Computed values

| crystal | case | theory | remark | non-dissociative adsorption energy (negative if bound) [eV] |
|---|---|---|---|---|
| a-SiO2 slab with 4.1 surface OH per nm² | GaCl3 adsorbed, simulation cell cross-section 1.45 nm² | rev-vdW-DF2//r2SCAN+rVV10 | not checked against measurements; one patch of a glass that a learned potential made; the slab has a lower form | -1.14 |